Relaxed structures from a DFT study of these cases:
- an O vacancy with added Cl near the interface of orthorhombic Hf0.5Zr0.5O2(100) on amorphous Al2O3
- an O vacancy near the interface of orthorhombic Hf0.5Zr0.5O2(100) on amorphous Al2O3

They can include metastable forms and reference structures, such as a clean host or a free molecule. Learned potentials proposed many of the starting structures, and made any amorphous part.

A periodic cell (Al54ClHf25O180Zr25, charge +1), relaxed in r2SCAN:
285
Lattice="11.3069 0 0 0.0483 11.343 0 0 0 24.4208" pbc="T T T"
O 6.216 1.609 0.086
O 7.12 3.998 0.056
O 3.639 8.188 0.071
O 7.487 8.73 0.104
O 4.505 10.771 0.084
O 1.417 3.426 0.184
O 4.694 4.493 0.2
O 8.65 6.14 0.21
O 10.074 10.127 0.361
O 8.949 2.18 0.463
O 11.149 6.498 0.541
O 1.829 11.004 0.512
Zr 6.43 11.105 0.933
Zr 4.15 6.393 1.03
Zr 1.918 1.661 1.147
Zr 8.86 4.266 1.176
Zr 11.098 8.389 1.226
Hf 5.543 3.055 1.441
Hf 1.078 5.084 1.425
Hf 3.262 9.731 1.443
Hf 9.871 0.639 1.538
Hf 7.544 7.242 1.494
O 3.798 1.829 1.798
O 8.177 10.953 1.958
O 10.654 4.049 2.086
O 1.559 8.599 2.051
O 5.929 6.181 2.209
O 9.445 7.934 2.405
O 0.411 1.144 2.496
O 2.807 5.644 2.516
O 5.093 10.216 2.461
O 7.307 3.416 2.561
O 6.071 1.218 2.686
O 3.873 8.002 2.71
O 1.635 3.4 2.785
O 8.359 5.684 2.806
O 10.597 10.261 2.817
O 0.386 6.389 3.12
O 7.1 8.547 3.111
O 2.649 10.945 3.102
O 9.388 1.77 3.206
O 4.877 3.943 3.21
Zr 4.356 0.645 3.705
Zr 8.817 9.668 3.696
Zr 11.15 2.898 3.783
Zr 2.122 7.427 3.775
Zr 6.584 5.136 3.858
Hf 7.549 1.848 4.064
Hf 3.074 4.087 4.106
Hf 9.882 6.37 4.065
Hf 5.327 8.659 4.075
Hf 0.811 10.9 4.075
O 3.168 2.019 4.616
O 0.938 8.858 4.626
O 7.702 11.117 4.608
O 9.993 4.338 4.664
O 5.438 6.616 4.695
O 0.143 1.273 5.125
O 2.411 5.822 5.127
O 9.209 8.094 5.078
O 4.684 10.392 5.116
O 6.931 3.538 5.19
O 5.792 1.312 5.354
O 1.304 3.546 5.404
O 8.085 5.834 5.388
O 3.55 8.126 5.366
O 10.346 10.372 5.38
O 8.832 2.021 5.818
O 4.338 4.286 5.845
O 11.118 6.559 5.811
O 6.608 8.845 5.808
O 2.081 11.071 5.82
Zr 1.956 1.779 6.393
Zr 8.742 4.085 6.407
Zr 4.217 6.365 6.404
Zr 11.002 8.626 6.363
Zr 6.5 10.906 6.371
Hf 9.977 0.611 6.687
Hf 5.493 2.875 6.738
Hf 0.956 5.138 6.716
Hf 7.738 7.414 6.705
Hf 3.257 9.689 6.729
O 3.791 1.704 7.286
O 10.578 3.975 7.3
O 6.066 6.244 7.264
O 1.536 8.557 7.271
O 8.32 10.8 7.269
O 0.449 1.096 7.727
O 2.725 5.646 7.716
O 9.508 7.938 7.747
O 7.26 3.402 7.78
O 5.048 10.189 7.803
O 6.155 1.141 8.01
O 1.617 3.371 8.048
O 8.434 5.656 8
O 3.898 7.944 8.004
O 10.658 10.176 7.964
O 0.357 6.27 8.446
O 9.402 1.755 8.464
O 4.899 3.965 8.509
O 7.145 8.495 8.475
O 2.678 10.797 8.475
Zr 4.394 0.563 9.026
Zr 11.112 2.845 9.036
Zr 6.613 5.16 9.038
Zr 2.097 7.367 8.984
Zr 8.868 9.685 9.014
Hf 9.852 6.385 9.339
Hf 0.803 10.818 9.251
Hf 7.603 1.886 9.378
Hf 3.093 3.988 9.366
Hf 5.368 8.579 9.418
O 3.198 1.944 9.92
O 5.378 6.545 9.873
O 0.901 8.795 9.892
O 7.713 11.165 9.893
O 10.095 4.353 10.016
O 0.173 1.174 10.306
O 2.408 5.705 10.251
O 7.014 3.586 10.387
O 9.234 8.101 10.396
O 4.707 10.334 10.549
O 8.066 5.858 10.574
O 3.477 8.026 10.646
O 10.258 10.429 10.558
O 5.759 1.365 10.673
O 1.323 3.435 10.715
O 11.085 6.612 11.138
O 6.712 8.893 11.082
O 2.036 10.879 11.085
O 8.855 1.973 11.153
O 4.337 4.201 11.27
Zr 1.89 1.536 11.509
Zr 10.957 8.736 11.59
Zr 6.633 10.926 11.587
Zr 8.663 4.144 11.679
Zr 4.087 6.248 11.678
Hf 0.789 5.074 11.792
Hf 7.783 7.361 12.014
Hf 3.156 9.49 12.007
Hf 10.017 0.6 12.159
Hf 5.388 2.725 12.212
O 5.889 6.707 12.433
O 3.482 1.864 12.742
O 10.558 4.078 12.673
O 1.444 8.469 12.743
O 8.418 10.623 12.719
O 2.309 5.814 12.773
O 0.427 1.575 12.922
O 7.136 3.383 12.994
O 11.043 10.301 13.036
O 8.383 5.649 13.132
O 9.603 8.03 13.094
O 6.175 0.943 13.188
O 3.812 7.602 13.418
Cl 5.223 9.855 13.53
O 2.589 10.581 13.684
O 9.473 1.919 13.85
O 7.309 8.131 13.917
Al 11.035 2.907 13.959
Al 2.137 7.092 14.085
Al 8.598 9.41 14.109
Al 2.94 2.681 14.237
O 1.478 3.65 14.156
Al 5.582 7.476 14.204
Al 1.037 9.845 14.171
Al 7.975 2.663 14.349
O 4.41 3.602 14.307
O 0.326 6.314 14.488
Al 10.152 7.261 14.679
Al 6.411 0.287 14.841
Al 7.728 5.588 14.793
O 5.972 5.737 14.769
Al 3.541 11.183 15
O 1.641 8.434 15.245
O 2.567 1.366 15.32
Al 4.456 5.036 15.304
O 10.027 8.96 15.333
O 7.705 10.437 15.303
Al 0.988 4.909 15.444
O 2.765 5.78 15.398
O 7.111 1.724 15.48
O 8.214 4.02 15.46
O 10.875 3.736 15.595
O 0.595 10.899 15.605
O 8.907 6.566 15.694
O 4.974 0.27 15.849
O 5.139 7.909 15.834
O 3.017 10.309 16.466
Al 1.605 0.609 16.633
Al 10.915 9.839 16.602
Al 9.5 3.827 16.686
Al 2.292 8.748 16.866
Al 8.087 10.184 17.023
O 4.386 4.864 17.069
Al 7.363 1.935 17.174
O 1.136 5.216 17.248
O 9.1 2.226 17.368
O 6.845 6.193 17.434
Al 5.966 7.949 17.36
O 7.724 8.533 17.449
Al 2.87 5.736 17.517
O 9.723 10.749 17.475
Al 4.37 11.171 17.541
Al 8.597 6.838 17.57
O 7.244 0.256 17.747
O 0.416 1.248 17.78
O 2.992 7.474 17.828
O 0.796 9.251 17.797
O 5.209 9.602 17.842
O 2.817 0.826 17.947
O 6.445 3.131 17.909
Al 5.938 4.759 17.934
O 9.498 5.1 17.875
O 10.288 7.373 18.053
Al 10.051 1.042 18.349
Al 11.212 5.823 18.443
O 5.069 0.431 19.062
Al 1.61 1.162 19.229
Al 11.298 8.372 19.214
O 5.502 7.603 19.309
O 3.091 5.474 19.366
O 1 6.946 19.424
Al 6.869 0.193 19.462
Al 5.051 9.28 19.548
O 1.685 2.924 19.746
O 5.839 4.926 19.692
O 10.265 2.186 19.799
O 8.168 6.698 19.761
Al 2.735 7.281 19.772
O 8.886 0.254 19.886
O 3.309 9.128 19.942
O 10.845 4.852 19.957
O 0.532 11.19 20.002
Al 9.099 5.162 20.245
Al 6.426 6.457 20.232
O 9.849 8.91 20.186
O 8.129 3.745 20.296
Al 3.067 3.966 20.259
O 6.448 10.089 20.335
O 6.885 1.66 20.418
O 4.441 2.882 20.381
O 2.729 0.568 20.549
Al 4.387 1.136 20.495
Al 0.113 3.292 20.456
Al 6.281 3.387 20.507
Al 8.662 2.043 20.63
Al 10.264 10.608 20.668
Al 2.072 10.248 20.755
O 0.89 8.909 20.933
Al 8.942 7.712 21.221
O 9.242 6.008 21.798
O 3.024 7.181 21.755
O 4.988 0.332 21.977
O 2.528 4.335 21.956
O 6.344 6.313 21.992
O 7.741 8.731 22.032
Al 6.312 10.346 22.087
O 0.253 2.799 22.152
O 6.278 3.538 22.3
O 8.791 2.117 22.395
Al 0.28 8.154 22.398
O 2.773 10.122 22.43
O 10.306 10.621 22.405
O 0.462 6.396 22.463
O 5.284 8.916 22.477
Al 2.119 5.93 22.651
Al 3.588 8.572 22.761
Al 1.828 3.016 22.939
O 9.882 8.062 22.925
Al 3.637 0.155 23.127
Al 6.565 7.804 23.067
O 2.754 1.628 23.405
Al 7.35 2.506 23.426
Al 10.223 2.504 23.431
Al 6.059 5.002 23.378
Al 10.099 6.033 23.406
Al 8.837 9.622 23.408
O 7.442 10.911 23.354
O 10.085 4.244 23.842
O 0.824 8.978 23.822
Al 0.261 10.72 23.81
O 11.162 1.133 24.25
O 5.944 6.684 24.294
O 2.414 5.861 24.375

A periodic cell (Al54ClHf25O180Zr25, charge +2, net moment 1 μB), relaxed in r2SCAN:
285
Lattice="11.3069 0 0 0.0483 11.343 0 0 0 24.4208" pbc="T T T"
O 7.122 3.99 0.039
O 6.212 1.604 0.084
O 3.634 8.182 0.073
O 7.472 8.741 0.115
O 4.511 10.761 0.079
O 1.403 3.418 0.185
O 4.697 4.496 0.211
O 8.649 6.137 0.217
O 10.075 10.117 0.364
O 8.973 2.177 0.486
O 11.149 6.493 0.543
O 1.844 10.996 0.501
Zr 6.442 11.099 0.929
Zr 4.154 6.393 1.034
Zr 1.93 1.655 1.139
Zr 8.864 4.257 1.173
Zr 11.111 8.383 1.228
Hf 5.55 3.052 1.439
Hf 1.085 5.084 1.424
Hf 3.275 9.731 1.446
Hf 9.886 0.635 1.536
Hf 7.55 7.245 1.496
O 3.809 1.829 1.796
O 8.189 10.957 1.963
O 10.662 4.064 2.09
O 1.573 8.604 2.053
O 5.934 6.2 2.222
O 9.457 7.935 2.409
O 0.429 1.145 2.492
O 2.816 5.65 2.518
O 5.11 10.219 2.462
O 7.319 3.419 2.551
O 6.086 1.222 2.687
O 3.888 8.009 2.724
O 1.651 3.405 2.783
O 8.371 5.688 2.812
O 10.618 10.26 2.825
O 0.402 6.409 3.118
O 7.12 8.557 3.116
O 2.668 10.954 3.102
O 9.413 1.777 3.207
O 4.895 3.952 3.206
Zr 4.375 0.652 3.704
Zr 8.834 9.674 3.692
Zr 11.168 2.906 3.773
Zr 2.14 7.437 3.775
Zr 6.6 5.143 3.854
Hf 7.573 1.855 4.051
Hf 3.093 4.1 4.097
Hf 9.899 6.387 4.057
Hf 5.35 8.674 4.079
Hf 0.833 10.911 4.074
O 3.201 2.036 4.62
O 0.981 8.876 4.638
O 7.737 11.132 4.612
O 10.024 4.359 4.66
O 5.48 6.634 4.716
O 0.182 1.287 5.123
O 2.445 5.839 5.125
O 9.243 8.109 5.086
O 4.716 10.406 5.12
O 6.967 3.544 5.176
O 5.823 1.323 5.354
O 1.331 3.568 5.399
O 8.102 5.85 5.395
O 3.585 8.142 5.394
O 10.391 10.384 5.393
O 8.874 2.038 5.811
O 4.383 4.315 5.833
O 11.155 6.582 5.811
O 6.648 8.867 5.807
O 2.123 11.089 5.83
Zr 1.987 1.804 6.387
Zr 8.788 4.101 6.383
Zr 4.252 6.383 6.404
Zr 11.05 8.641 6.367
Zr 6.546 10.921 6.367
Hf 10.017 0.629 6.681
Hf 5.528 2.895 6.715
Hf 1.001 5.165 6.704
Hf 7.79 7.447 6.7
Hf 3.29 9.716 6.737
O 3.824 1.746 7.293
O 10.62 4.016 7.296
O 6.096 6.304 7.314
O 1.584 8.579 7.293
O 8.374 10.815 7.264
O 0.489 1.117 7.726
O 2.765 5.669 7.704
O 7.294 3.433 7.751
O 9.558 7.955 7.752
O 5.084 10.218 7.805
O 6.194 1.169 8
O 1.658 3.396 8.034
O 8.498 5.674 7.986
O 10.713 10.193 7.988
O 3.961 7.952 8.057
O 9.447 1.796 8.449
O 4.949 4.029 8.493
O 0.423 6.296 8.465
O 7.199 8.537 8.462
O 2.719 10.824 8.509
Zr 4.432 0.614 9.025
Zr 11.149 2.887 9.012
Zr 6.709 5.165 9.002
Zr 2.155 7.401 9.004
Zr 8.923 9.689 9.011
Hf 7.65 1.905 9.345
Hf 3.144 4.027 9.331
Hf 9.926 6.38 9.347
Hf 0.84 10.857 9.267
Hf 5.426 8.67 9.42
O 7.78 11.193 9.844
O 3.227 1.991 9.926
O 10.102 4.353 10.02
O 5.492 6.596 9.97
O 1.014 8.843 9.956
O 2.546 5.759 10.221
O 0.202 1.219 10.292
O 7.082 3.611 10.323
O 9.338 8.11 10.4
O 8.114 5.896 10.545
O 4.798 10.391 10.512
O 10.331 10.433 10.593
O 5.8 1.415 10.662
O 1.331 3.524 10.697
O 3.582 8.079 10.717
O 6.834 8.922 11.036
O 8.838 1.93 11.177
O 11.133 6.601 11.188
O 2.084 10.973 11.171
O 4.362 4.207 11.255
Zr 1.887 1.648 11.494
Zr 6.731 10.999 11.541
Zr 11.054 8.744 11.631
Zr 8.627 4.141 11.661
Zr 4.043 6.234 11.687
Hf 0.734 5.014 11.926
Hf 7.926 7.404 11.958
Hf 3.168 9.573 12.016
Hf 10.047 0.58 12.172
Hf 5.33 2.713 12.25
O 5.982 6.652 12.297
O 10.436 4.027 12.68
O 2.296 5.906 12.719
O 8.485 10.61 12.71
O 3.439 1.87 12.77
O 1.545 8.48 12.781
O 0.422 1.569 12.921
O 7.104 3.377 12.977
O 8.362 5.672 13.092
O 9.659 8.06 13.111
O 11.182 10.306 13.081
O 6.17 0.917 13.177
Cl 5.387 9.738 13.254
O 3.908 7.471 13.529
O 1.389 3.818 13.828
O 9.446 1.859 13.893
Al 11.003 2.872 13.944
O 7.366 8.095 13.897
O 2.92 10.266 13.97
Al 2.136 7.073 14.096
Al 5.646 7.531 14.141
Al 8.618 9.435 14.121
Al 2.865 2.801 14.183
O 4.393 3.688 14.176
Al 1.192 9.86 14.247
Al 7.935 2.629 14.334
O 0.311 6.303 14.45
Al 10.192 7.315 14.714
Al 6.322 0.299 14.846
Al 7.752 5.618 14.755
O 5.956 5.864 14.769
Al 4.428 5.051 15.251
O 1.617 8.36 15.316
Al 4.107 9.8 15.301
O 7.674 10.467 15.267
O 8.207 4.029 15.399
Al 0.979 4.878 15.397
O 2.727 5.718 15.357
O 10.029 9.016 15.36
O 6.958 1.776 15.474
O 2.204 2.053 15.523
O 10.898 3.702 15.555
O 0.73 10.923 15.645
O 8.921 6.584 15.674
O 5.167 8.317 15.702
O 4.964 11.296 15.807
Al 1.553 0.881 16.546
Al 9.497 3.812 16.627
Al 10.927 9.944 16.604
O 3.12 9.957 16.721
O 4.385 4.886 17.016
Al 2.113 8.613 17.019
Al 8.069 10.22 16.993
Al 7.318 1.959 17.162
O 1.096 5.191 17.219
O 9.06 2.232 17.312
O 6.775 6.26 17.357
Al 5.996 8.023 17.382
O 7.749 8.548 17.403
O 9.691 10.815 17.433
Al 2.83 5.633 17.552
Al 8.59 6.829 17.55
Al 4.291 11.122 17.554
O 7.22 0.282 17.728
O 0.354 1.28 17.797
O 9.462 5.077 17.814
O 2.987 7.363 17.841
O 0.668 9.221 17.846
O 2.746 0.756 17.861
O 6.434 3.176 17.899
Al 5.912 4.794 17.921
O 5.318 9.616 17.915
O 10.247 7.321 18.094
Al 9.993 1.071 18.34
Al 11.172 5.78 18.431
O 5.023 0.454 19.026
Al 1.572 1.103 19.192
O 5.501 7.584 19.314
Al 11.237 8.322 19.256
Al 6.814 0.185 19.437
O 3.056 5.397 19.375
O 0.979 6.908 19.41
Al 5.035 9.244 19.594
O 5.811 4.932 19.676
O 10.197 2.178 19.799
O 1.648 2.868 19.75
O 8.136 6.666 19.755
Al 2.713 7.219 19.789
O 8.838 0.238 19.879
O 10.8 4.817 19.939
O 3.281 9.076 19.928
O 0.5 11.162 20.007
O 9.802 8.898 20.198
O 8.085 3.735 20.308
Al 3.018 3.905 20.279
Al 9.066 5.141 20.271
Al 6.406 6.442 20.255
O 6.836 1.651 20.406
O 4.412 2.863 20.38
Al 0.074 3.254 20.446
O 6.406 10.105 20.357
O 2.716 0.516 20.489
Al 4.362 1.117 20.489
Al 6.238 3.382 20.493
Al 8.608 2.024 20.637
Al 2.042 10.212 20.739
Al 10.221 10.604 20.662
O 0.861 8.867 20.927
Al 8.914 7.699 21.234
O 9.22 5.999 21.806
O 3.011 7.147 21.753
O 4.951 0.332 21.984
O 2.488 4.305 21.962
O 6.323 6.308 22.005
O 7.718 8.72 22.039
O 0.211 2.775 22.145
Al 6.278 10.358 22.103
O 6.231 3.542 22.289
O 8.75 2.104 22.403
Al 0.261 8.135 22.405
O 2.751 10.102 22.414
O 10.28 10.607 22.402
O 0.445 6.378 22.465
O 5.259 8.907 22.466
Al 2.1 5.903 22.658
Al 3.564 8.553 22.759
Al 1.78 2.99 22.938
O 9.865 8.05 22.93
Al 3.604 0.134 23.137
Al 6.545 7.808 23.076
O 2.726 1.614 23.393
Al 7.298 2.512 23.395
Al 10.193 2.487 23.435
Al 6.047 5.002 23.381
Al 10.088 6.024 23.413
Al 8.829 9.618 23.407
O 7.428 10.908 23.354
O 10.074 4.235 23.837
O 0.818 8.968 23.817
Al 0.253 10.709 23.8
O 11.162 1.118 24.239
O 5.947 6.684 24.305
O 2.415 5.854 24.377

A periodic cell (Al54ClHf25O180Zr25, net moment 1 μB), relaxed in r2SCAN:
285
Lattice="11.3069 0 0 0.0483 11.343 0 0 0 24.4208" pbc="T T T"
O 7.118 3.973 0.018
O 6.203 1.602 0.071
O 3.621 8.189 0.099
O 7.497 8.721 0.11
O 4.501 10.77 0.081
O 1.402 3.416 0.168
O 4.693 4.49 0.202
O 8.626 6.133 0.157
O 10.081 10.09 0.37
O 8.987 2.183 0.484
O 11.134 6.468 0.505
O 1.835 10.996 0.495
Zr 6.435 11.106 0.932
Zr 4.147 6.395 1.037
Zr 1.927 1.654 1.134
Zr 8.868 4.263 1.142
Zr 11.109 8.337 1.227
Hf 5.551 3.054 1.438
Hf 1.082 5.084 1.407
Hf 9.886 0.63 1.535
Hf 7.55 7.231 1.491
Hf 3.267 9.743 1.454
O 3.804 1.836 1.783
O 8.182 10.961 1.947
O 10.661 4.058 2.056
O 1.563 8.617 2.053
O 5.935 6.179 2.209
O 9.449 7.934 2.401
O 0.428 1.149 2.482
O 7.32 3.425 2.534
O 2.807 5.654 2.51
O 5.106 10.227 2.457
O 6.081 1.23 2.677
O 3.88 8.017 2.724
O 1.643 3.413 2.775
O 8.377 5.688 2.787
O 10.595 10.279 2.841
O 0.389 6.435 3.081
O 7.109 8.557 3.092
O 2.662 10.968 3.095
O 9.411 1.784 3.193
O 4.889 3.952 3.195
Zr 4.372 0.66 3.711
Zr 8.817 9.677 3.697
Zr 11.162 2.914 3.771
Zr 2.134 7.451 3.78
Zr 6.597 5.151 3.853
Hf 7.574 1.864 4.048
Hf 3.089 4.108 4.097
Hf 9.895 6.396 4.056
Hf 5.345 8.682 4.08
Hf 0.825 10.921 4.081
O 3.195 2.046 4.607
O 10.026 4.369 4.64
O 0.982 8.887 4.637
O 7.737 11.145 4.594
O 5.46 6.642 4.679
O 0.172 1.303 5.112
O 2.435 5.849 5.111
O 9.241 8.121 5.075
O 4.707 10.417 5.104
O 6.964 3.553 5.159
O 5.822 1.33 5.343
O 1.332 3.579 5.4
O 8.111 5.86 5.372
O 3.582 8.152 5.393
O 10.401 10.395 5.407
O 8.876 2.054 5.792
O 4.382 4.328 5.812
O 11.159 6.597 5.793
O 6.655 8.879 5.777
O 2.114 11.107 5.815
Zr 1.989 1.812 6.397
Zr 8.773 4.116 6.393
Zr 4.258 6.394 6.403
Zr 11.049 8.657 6.389
Zr 6.533 10.932 6.378
Hf 10.003 0.644 6.686
Hf 5.525 2.904 6.717
Hf 1.002 5.185 6.706
Hf 7.792 7.46 6.695
Hf 3.275 9.729 6.753
O 6.106 6.311 7.242
O 8.371 10.83 7.243
O 3.82 1.766 7.28
O 10.61 4.06 7.285
O 1.564 8.597 7.309
O 0.473 1.146 7.716
O 7.287 3.448 7.727
O 2.766 5.688 7.691
O 9.56 7.967 7.743
O 5.073 10.235 7.769
O 6.199 1.183 7.992
O 1.646 3.424 8.037
O 8.482 5.701 7.985
O 10.701 10.214 8.011
O 3.924 7.99 8.054
O 9.436 1.85 8.423
O 7.189 8.548 8.428
O 4.944 4.03 8.459
O 0.422 6.331 8.466
O 2.691 10.869 8.473
Zr 4.44 0.607 9.039
Zr 11.134 2.927 9.015
Zr 6.66 5.212 9.008
Zr 2.171 7.389 9.041
Zr 8.89 9.723 9.043
Hf 3.158 4.034 9.334
Hf 9.909 6.414 9.342
Hf 0.83 10.917 9.271
Hf 7.648 1.923 9.352
Hf 5.428 8.59 9.435
O 7.835 11.247 9.837
O 3.211 2.01 9.931
O 5.437 6.563 9.871
O 10.112 4.405 10.027
O 1.148 8.909 10.031
O 2.58 5.761 10.221
O 0.18 1.285 10.283
O 7.095 3.646 10.303
O 9.359 8.142 10.403
O 4.67 10.346 10.453
O 8.11 5.933 10.56
O 10.378 10.452 10.604
O 5.768 1.459 10.671
O 1.319 3.573 10.698
O 3.634 8.03 10.816
O 6.868 8.945 10.972
O 2.032 11.092 11.141
O 8.885 2.014 11.163
O 4.407 4.204 11.214
O 11.16 6.645 11.163
Zr 1.867 1.731 11.522
Zr 6.64 10.972 11.534
Zr 11.082 8.764 11.642
Zr 8.618 4.167 11.654
Zr 4.148 6.182 11.734
Hf 0.71 5.048 11.928
Hf 3.111 9.654 11.884
Hf 7.912 7.432 11.979
Hf 10.026 0.605 12.149
Hf 5.319 2.696 12.281
O 5.994 6.794 12.395
O 10.416 4.059 12.697
O 2.274 5.938 12.692
O 8.536 10.652 12.7
O 3.402 1.966 12.817
O 1.608 8.476 12.808
O 0.388 1.603 12.935
O 7.113 3.369 12.986
O 8.408 5.704 13.117
O 9.714 8.082 13.121
Cl 5.295 9.572 13.148
O 11.22 10.317 13.089
O 6.063 0.897 13.217
O 9.433 1.876 13.923
O 1.321 3.849 13.872
O 4.024 6.939 13.903
O 7.464 8.172 13.93
O 2.936 10.318 13.91
Al 10.96 2.906 13.969
O 4.361 3.9 14.078
Al 2.108 7.005 14.141
Al 5.785 7.468 14.104
Al 8.682 9.504 14.092
Al 2.874 2.956 14.215
Al 1.24 9.857 14.226
Al 7.936 2.657 14.363
O 0.278 6.319 14.487
Al 10.175 7.346 14.74
Al 7.846 5.615 14.784
Al 6.346 0.317 14.853
O 6.135 5.902 14.921
Al 4.409 5.351 15.081
Al 4.129 9.833 15.21
O 1.654 8.361 15.31
O 7.735 10.531 15.252
O 8.215 4.029 15.441
O 10.059 9.052 15.384
O 6.955 1.797 15.497
Al 0.899 4.883 15.462
O 2.58 5.649 15.454
O 2.291 2.155 15.575
O 10.826 3.733 15.635
O 5.269 8.422 15.582
O 0.811 10.946 15.646
O 8.987 6.558 15.784
O 5.015 11.261 15.833
Al 1.601 0.944 16.526
Al 10.993 9.982 16.592
Al 9.42 3.882 16.745
O 3.188 9.901 16.678
O 4.436 4.983 16.875
Al 2.151 8.59 17.016
Al 8.168 10.29 16.954
Al 6.129 8.123 17.103
Al 7.29 1.98 17.195
O 1.07 5.17 17.298
O 7.864 8.613 17.344
O 9.036 2.26 17.375
Al 2.86 5.603 17.444
O 9.769 10.879 17.421
O 6.67 6.449 17.504
Al 4.306 11.026 17.555
O 7.231 0.274 17.729
Al 8.567 6.849 17.692
O 0.395 1.346 17.775
O 3.051 7.33 17.775
O 0.664 9.161 17.822
O 2.765 0.692 17.853
O 6.392 3.214 17.891
Al 5.886 4.859 17.873
O 9.036 5.042 18.02
O 5.353 9.441 17.964
Al 10.042 1.111 18.334
O 10.305 7.152 18.308
Al 0.177 5.848 18.65
O 5.031 0.32 19.038
Al 1.601 1.102 19.176
O 3.086 5.326 19.282
Al 11.315 8.337 19.327
Al 6.864 0.12 19.448
O 1.197 7.011 19.509
Al 4.991 9.223 19.646
O 1.655 2.852 19.745
O 5.811 4.932 19.654
O 7.981 6.798 19.739
Al 3.045 7.219 19.74
O 10.198 2.158 19.819
O 3.206 9.206 19.832
O 8.826 0.217 19.899
O 10.841 4.768 19.873
O 4.982 7.479 19.85
Al 9.031 5.146 19.997
O 0.497 11.189 19.965
Al 3.038 3.88 20.24
O 9.796 8.918 20.152
O 4.427 2.828 20.331
O 8.084 3.723 20.318
Al 6.293 6.443 20.317
O 6.822 1.628 20.361
Al 6.246 3.378 20.449
O 6.427 10.035 20.36
O 2.717 0.551 20.511
Al 4.391 1.085 20.47
Al 0.086 3.226 20.452
Al 8.595 2.016 20.632
Al 2.037 10.242 20.743
Al 10.237 10.596 20.664
O 0.795 8.958 20.977
Al 8.887 7.702 21.16
O 9.285 6.002 21.608
O 3.029 7.177 21.79
O 2.507 4.304 21.93
O 4.979 0.304 21.968
O 7.729 8.719 22.046
O 0.224 2.76 22.147
O 6.39 6.263 22.06
Al 6.309 10.318 22.11
O 6.203 3.521 22.264
O 8.733 2.074 22.398
O 0.456 6.36 22.436
Al 0.265 8.116 22.414
O 2.772 10.103 22.409
O 10.269 10.602 22.409
O 5.279 8.904 22.526
Al 2.119 5.911 22.633
Al 3.578 8.557 22.791
Al 1.8 2.993 22.925
O 9.863 8.011 22.904
Al 3.625 0.138 23.122
Al 6.57 7.791 23.097
Al 10.055 6.009 23.304
O 2.745 1.617 23.384
Al 7.272 2.503 23.365
Al 10.182 2.474 23.424
Al 6.043 4.986 23.382
Al 8.84 9.599 23.407
O 7.436 10.896 23.366
O 10.04 4.232 23.773
O 0.818 8.952 23.823
Al 0.249 10.691 23.81
O 11.153 1.105 24.23
O 5.923 6.693 24.32
O 2.417 5.848 24.36
